DFT results

According to r2SCAN+rVV10 and r2SCAN, triclinic BaAu<sub>2</sub>SiSeS<sub>3</sub> (P1) has a wavenumber of the most intense infrared band of 486 1/cm, an intensity of the strongest infrared line of 563 km/mol, an infrared intensity sum of 1935 km/mol and a frequency of the highest polar LO mode of 519 1/cm. According to r2SCAN, orthorhombic CaLu<sub>2</sub>O<sub>4</sub> (Pnma) has a wavenumber of the most intense infrared band of 260 1/cm, an intensity of the strongest infrared line of 1762 km/mol, an infrared intensity sum of 5433 km/mol and a frequency of the highest polar LO mode of 667 1/cm. According to r2SCAN, triclinic LaAgW<sub>2</sub>O<sub>8</sub> (P-1) has a wavenumber of the most intense infrared band of 566 1/cm, an intensity of the strongest infrared line of 2676 km/mol, an infrared intensity sum of 11068 km/mol and a frequency of the highest polar LO mode of 917 1/cm. At the r2SCAN level, TaRuSb (F-43m) shows a wavenumber of the most intense infrared band of 233 1/cm, an intensity of the strongest infrared line of 1787 km/mol, an infrared intensity sum of 2015 km/mol and a frequency of the highest polar LO mode of 292 1/cm. According to r2SCAN, orthorhombic CaAlO(BO<sub>3</sub>) (Ccc2) has a wavenumber of the most intense infrared band of 1248 1/cm, an intensity of the strongest infrared line of 1014 km/mol, an infrared intensity sum of 4937 km/mol and a frequency of the highest polar LO mode of 1389 1/cm. According to r2SCAN, monoclinic Cs<sub>2</sub>SrP<sub>2</sub>O<sub>7</sub> (C2/c) has a wavenumber of the most intense infrared band of 1096 1/cm, an intensity of the strongest infrared line of 1493 km/mol, an infrared intensity sum of 6882 km/mol and a frequency of the highest polar LO mode of 1185 1/cm. According to r2SCAN+U and HSE06, orthorhombic BaMnF<sub>5</sub> (P2<sub>1</sub>2<sub>1</sub>2<sub>1</sub>) has a wavenumber of the most intense infrared band of 590 1/cm, an intensity of the strongest infrared line of 231 km/mol, an infrared intensity sum of 1770 km/mol and a frequency of the highest polar LO mode of 659 1/cm. According to r2SCAN, beta-HgCrO<sub>4</sub> has a wavenumber of the most intense infrared band of 785 1/cm, an intensity of the strongest infrared line of 2090 km/mol, an infrared intensity sum of 4775 km/mol and a frequency of the highest polar LO mode of 994 1/cm. According to r2SCAN, rhombohedral AgAuF<sub>6</sub> (R-3) has a wavenumber of the most intense infrared band of 580 1/cm, an intensity of the strongest infrared line of 589 km/mol, an infrared intensity sum of 1515 km/mol and a frequency of the highest polar LO mode of 590 1/cm. At the r2SCAN+rVV10 and r2SCAN level, tetragonal Mg<sub>3</sub>Hg<sub>2</sub>Se<sub>5</sub> (I-4m2) shows a wavenumber of the most intense infrared band of 284 1/cm, an intensity of the strongest infrared line of 745 km/mol, an infrared intensity sum of 2614 km/mol and a frequency of the highest polar LO mode of 329 1/cm. At the r2SCAN level, triclinic Dy<sub>2</sub>Zn(SO<sub>4</sub>)<sub>2</sub>(TeO<sub>3</sub>)<sub>2</sub> (P-1) shows a wavenumber of the most intense infrared band of 1165 1/cm, an intensity of the strongest infrared line of 2311 km/mol, an infrared intensity sum of 14280 km/mol and a frequency of the highest polar LO mode of 1229 1/cm. According to r2SCAN+U and PBEsol+U, tetragonal Sr<sub>3</sub>Mn<sub>2</sub>O<sub>7</sub> (I4/mmm) has a wavenumber of the most intense infrared band of 270 1/cm, an intensity of the strongest infrared line of 8001 km/mol, an infrared intensity sum of 19626 km/mol and a frequency of the highest polar LO mode of 688 1/cm. According to r2SCAN+rVV10 and r2SCAN, orthorhombic AgAlTe<sub>2</sub> (Pmn2<sub>1</sub>) has a wavenumber of the most intense infrared band of 240 1/cm, an intensity of the strongest infrared line of 291 km/mol, an infrared intensity sum of 865 km/mol and a frequency of the highest polar LO mode of 373 1/cm. At the r2SCAN and HSE06 level, cubic AgInCr<sub>4</sub>Se<sub>8</sub> (F-43m) shows a wavenumber of the most intense infrared band of 258 1/cm, an intensity of the strongest infrared line of 1704 km/mol, an infrared intensity sum of 2112 km/mol and a frequency of the highest polar LO mode of 285 1/cm. According to r2SCAN and HSE06, monoclinic GdY<sub>3</sub>O<sub>6</sub> (C2) has a wavenumber of the most intense infrared band of 354 1/cm, an intensity of the strongest infrared line of 1077 km/mol, an infrared intensity sum of 8382 km/mol and a frequency of the highest polar LO mode of 624 1/cm. At the r2SCAN+U and HSE06 level, trigonal Ca<sub>2</sub>VO<sub>3</sub> (P-3m1) shows a wavenumber of the most intense infrared band of 407 1/cm, an intensity of the strongest infrared line of 1364 km/mol, an infrared intensity sum of 3736 km/mol and a frequency of the highest polar LO mode of 594 1/cm. According to r2SCAN+rVV10 and r2SCAN, Cs4SnO4 (P21/c) has a wavenumber of the most intense infrared band of 583 1/cm, an intensity of the strongest infrared line of 559 km/mol, an infrared intensity sum of 3572 km/mol and a frequency of the highest polar LO mode of 644 1/cm. According to r2SCAN, orthorhombic LiDyO<sub>2</sub> (Pnma) has a wavenumber of the most intense infrared band of 251 1/cm, an intensity of the strongest infrared line of 850 km/mol, an infrared intensity sum of 2816 km/mol and a frequency of the highest polar LO mode of 708 1/cm. At the r2SCAN level, orthorhombic AuScSnS<sub>3</sub> (Pnma) shows a wavenumber of the most intense infrared band of 230 1/cm, an intensity of the strongest infrared line of 782 km/mol, an infrared intensity sum of 3780 km/mol and a frequency of the highest polar LO mode of 376 1/cm. According to r2SCAN, BaZr4(AsO4)6 (R-3) has a wavenumber of the most intense infrared band of 799 1/cm, an intensity of the strongest infrared line of 9173 km/mol, an infrared intensity sum of 35064 km/mol and a frequency of the highest polar LO mode of 1027 1/cm. At the r2SCAN level, monoclinic Ag<sub>2</sub>In<sub>2</sub>GeS<sub>6</sub> (Cc) shows a wavenumber of the most intense infrared band of 400 1/cm, an intensity of the strongest infrared line of 268 km/mol, an infrared intensity sum of 2796 km/mol and a frequency of the highest polar LO mode of 429 1/cm. According to r2SCAN, SiC (P3m1) has a wavenumber of the most intense infrared band of 800 1/cm, an intensity of the strongest infrared line of 1668 km/mol, an infrared intensity sum of 2590 km/mol and a frequency of the highest polar LO mode of 979 1/cm. Experimentally, SiC (β, F-43m) has a zone-centre LO phonon of 120.5 meV (300 K). According to r2SCAN, Li2C2O4 (P21/c) has a wavenumber of the most intense infrared band of 1654 1/cm, an intensity of the strongest infrared line of 1868 km/mol, an infrared intensity sum of 4156 km/mol and a frequency of the highest polar LO mode of 1785 1/cm. According to r2SCAN+rVV10 and r2SCAN, monoclinic AuBrF<sub>6</sub> (P2<sub>1</sub>) has a wavenumber of the most intense infrared band of 485 1/cm, an intensity of the strongest infrared line of 345 km/mol, an infrared intensity sum of 1720 km/mol and a frequency of the highest polar LO mode of 659 1/cm. According to r2SCAN, monoclinic Ca<sub>2</sub>VO<sub>3</sub>(AsO<sub>4</sub>) (Cm) has a wavenumber of the most intense infrared band of 840 1/cm, an intensity of the strongest infrared line of 1846 km/mol, an infrared intensity sum of 8513 km/mol and a frequency of the highest polar LO mode of 992 1/cm. At the r2SCAN level, orthorhombic Y<sub>3</sub>O<sub>2</sub>F<sub>5</sub> (Pnma) shows a wavenumber of the most intense infrared band of 350 1/cm, an intensity of the strongest infrared line of 628 km/mol, an infrared intensity sum of 4641 km/mol and a frequency of the highest polar LO mode of 626 1/cm. At the r2SCAN+rVV10 and r2SCAN level, trigonal SrMg<sub>2</sub>Bi<sub>2</sub> (P-3m1) shows a wavenumber of the most intense infrared band of 200 1/cm, an intensity of the strongest infrared line of 658 km/mol, an infrared intensity sum of 1158 km/mol and a frequency of the highest polar LO mode of 247 1/cm. At the r2SCAN level, tetragonal Nb<sub>2</sub>RuPdSn<sub>2</sub> (I-42d) shows a wavenumber of the most intense infrared band of 232 1/cm, an intensity of the strongest infrared line of 1163 km/mol, an infrared intensity sum of 3471 km/mol and a frequency of the highest polar LO mode of 265 1/cm. At the r2SCAN level, monoclinic SrHfGe<sub>2</sub>O<sub>7</sub> (C2) shows a wavenumber of the most intense infrared band of 727 1/cm, an intensity of the strongest infrared line of 1639 km/mol, an infrared intensity sum of 8671 km/mol and a frequency of the highest polar LO mode of 884 1/cm. According to r2SCAN+rVV10 and r2SCAN, CsSmCdTe3 (Cmcm) has a wavenumber of the most intense infrared band of 97 1/cm, an intensity of the strongest infrared line of 287 km/mol, an infrared intensity sum of 792 km/mol and a frequency of the highest polar LO mode of 170 1/cm. According to r2SCAN+U and HSE06, orthorhombic TiVO<sub>4</sub> (Pmn2<sub>1</sub>) has a wavenumber of the most intense infrared band of 501 1/cm, an intensity of the strongest infrared line of 2930 km/mol, an infrared intensity sum of 11140 km/mol and a frequency of the highest polar LO mode of 935 1/cm. At the r2SCAN level, chalcopyrite AgAlS<sub>2</sub> (I-42d) shows a wavenumber of the most intense infrared band of 441 1/cm, an intensity of the strongest infrared line of 564 km/mol, an infrared intensity sum of 1471 km/mol and a frequency of the highest polar LO mode of 492 1/cm.